First-principles data

Within hybrid DFT (HSE06), Si2As2Te (space group Cc) is found to have a calculated electronic band gap of 1.2 eV.

Within hybrid DFT (HSE06), intermetallic RbNa5Bi2 (space group P3m1) is found to have a calculated electronic band gap of 0.1 eV.

manganese zinc antimonide (MnZnSb) (space group P21/m) was studied in hybrid DFT (HSE06), where its calculated electronic band gap equals 0.0 eV.

Within DFT (r2SCAN), calcite CaCO3 (space group R-3c) is found to have a calculated electronic band gap of 5.8 eV.

Within DD-r2SCANH with spin-orbit coupling, ZB GaAs is found to have a calculated electronic band gap of 1.3 eV. Experiment gives it a band gap of 1.42 eV (298 K, direct).

CsBaNpZrO6 (space group P4/nmm) was studied in hybrid DFT (HSE06), where its calculated electronic band gap equals 2.9 eV.

Within r2SCAN0, elpasolite Cs2NaLuF6 is found to have a calculated electronic band gap of 10.3 eV.

cesium bismuth oxide (CsBiO2) (space group C2/c) was studied in G0W0 with spin-orbit coupling, where its calculated electronic band gap equals 4.0 eV.

barium strontium mercury oxide (BaSrHg2O4) (space group R-3m) was studied in hybrid DFT (HSE06), where its calculated electronic band gap equals 4.1 eV.

sodium copper oxide (NaCuO2) (space group R-3m) was studied in DFT (r2SCAN), where its calculated electronic band gap equals 1.0 eV.

Zn2TeCl2 (space group I-4m2) was studied in hybrid DFT (HSE06), where its calculated electronic band gap equals 2.5 eV.

potassium magnesium tin selenide (K2MgSnSe4) (space group I-42m) was studied in HSEsol, where its calculated electronic band gap equals 2.9 eV.